Crystal  Space group  Functional  Mean atomic volume [Å3/atom]
BeAu2O4  #70  r2SCAN+rVV10  11.2